| Crystal | Theory | Remark | Result |
|---|---|---|---|
| F-43m ZnTe(110) on I-42d CdSnAs2(110) | r2SCAN+rVV10 with HSE06 band edges | not checked against measurements | VBO (ZnTe relative to CdSnAs2) -0.23 eV; CBO (ZnTe relative to CdSnAs2) 1.62 eV |
| AlInAs2(112) [zincblende (110)]/CdSnP2(110) junction, fit 2 | r2SCAN+rVV10 | not checked against measurements | VBO (AlInAs2 relative to CdSnP2) 0.14 eV; CBO (AlInAs2 relative to CdSnP2) 0.44 eV |
| MgAl2O4(111)/SrCu2O2(100) junction | r2SCAN+rVV10 with HSE06 band edges | - | VBO (MgAl2O4 relative to SrCu2O2) -1.55 eV; CBO (MgAl2O4 relative to SrCu2O2) 2.63 eV |
| cubic ZnS(110)/AlGaN2(100) [wurtzite (11-20)] junction | r2SCAN+rVV10 with HSE06 band edges | - | VBO (ZnS relative to AlGaN2) 0.58 eV; CBO (ZnS relative to AlGaN2) -0.41 eV |
| Pnma Sb2S3(100) on Pnma Sb2Se3(100) | r2SCAN+rVV10 with HSE06 band edges | - | VBO (Sb2S3 relative to Sb2Se3) -0.27 eV; CBO (Sb2S3 relative to Sb2Se3) 0.17 eV |
| AgCd2GaS4(010)/Ag3PSe4(010) junction | r2SCAN+rVV10 with HSE06 band edges | - | VBO (AgCd2GaS4 relative to Ag3PSe4) -0.51 eV; CBO (AgCd2GaS4 relative to Ag3PSe4) 0.39 eV |
| InGaO3(0001)/trigonal Pr2O3(0001) junction | r2SCAN+rVV10 with HSE06 band edges | 4f levels left out | VBO (InGaO3 relative to Pr2O3) -1.91 eV; CBO (InGaO3 relative to Pr2O3) -3.81 eV |
| CdAs2(110)/Sn2S3(001) junction | r2SCAN+rVV10 with HSE06 band edges | - | VBO (CdAs2 relative to Sn2S3) 0.75 eV; CBO (CdAs2 relative to Sn2S3) 0.43 eV |